Simulation summary

With r²SCAN+rVV10, we obtain for a top Hf atom (originally bonded to already come out onto the surface, 6.3 Å from its site, and has 6 F) carrying 1 CH3 (the surface has 1 F fewer) on fluorinated monoclinic HfO2(-111), with 18.3 F per nm² (in a rebuilt form of the surface, 1.31 nm² cell) (remark: the surface has many rebuilt forms, and lower ones may exist; the surface is metastable, as it has a lower form) a Hf Bader charge of 2.72 e, a total Bader charge of the ligands of -0.53 e, an outward shift of the Hf atom of 0.05 Å, a shortest hafnium–surface bond length of 2.18 Å and a number of remaining Hf–surface bonds of 3.
Calculations on Hf incorporated on the C sublattice (Hf_C) in 4H-SiC (lattice site of multiplicity 2 and Wyckoff letter b, bonded to 4 Si, bond lengths averaging 1.88 Å) with DFT-r2SCAN yield a hafnium Bader net charge at a total defect charge of +3 of 1.44 e, a hafnium Bader net charge at a total defect charge of +2 of 1.38 e, a hafnium Bader net charge at a total defect charge of +1 of 1.17 e, a hafnium Bader net charge at a total defect charge of 0 of 0.98 e and a hafnium Bader net charge at a total defect charge of -1 of 1.17 e.
With r²SCAN+rVV10, we obtain for a top Hf atom (originally bonded to 6 F) carrying 3 CF3COO (the surface has 3 F fewer) on HfF4(100) surface (1.52 nm² surface cell) a Hf Bader charge of 2.93 e, a total Bader charge of the ligands of -2.07 e, an outward shift of the Hf atom of 0.01 Å, a shortest hafnium–surface bond length of 2.06 Å and a number of remaining Hf–surface bonds of 5.
With DFT-r2SCAN, we obtain for Hf incorporated on the Zn sublattice (Hf_Zn) in zinc-blende ZnSe (F-43m) a hafnium Bader net charge at a total defect charge of +2 of 2.06 e.
Calculations on Hf on Zn's site in Zn2SnO4 (P4122) (on the 4a site with 6 O neighbours at a mean 2.13 Å) with DFT-r2SCAN yield a hafnium Bader net charge at a total defect charge of +2 of 2.69 e.
With r²SCAN+rVV10, we obtain for a top Hf atom (originally bonded to 6 O) carrying 1 Me2amd (the surface has 1 H on its O atoms; Me2amd = N,N'-dimethylacetamidinate) on bare monoclinic HfO2(-111) (1.31 nm² cell) a Hf Bader charge of 2.74 e, a total Bader charge of the ligands of -0.63 e, an outward shift of the Hf atom of 0.07 Å, a shortest hafnium–surface bond length of 2.11 Å and a number of remaining Hf–surface bonds of 6.
Calculations on Hf incorporated on the Si sublattice (Hf_Si) in sinoite (Si2ON2) with DFT-r2SCAN yield a hafnium Bader net charge at a total defect charge of 0 of 2.48 e and a hafnium Bader net charge at a total defect charge of -2 of 2.33 e.
Calculations on Hf incorporated on the Zr sublattice (Hf_Zr) in t-ZrO2 with DFT-r2SCAN yield a hafnium Bader net charge at a total defect charge of +2 of 2.74 e and a hafnium Bader net charge at a total defect charge of 0 of 2.74 e.